Calculated properties

formula; space group; case; functional; remark; result
Zn2Hg2SSe3; Cm, #8; -; TM; doubtful: the gap is so narrow that the bands may be crossed or inverted; theoretical band gap 0.03 eV
La4RhPd(101) surface; P4/mcc, #124; 9.5 Å slab; r²SCAN; -; work function 2.70 eV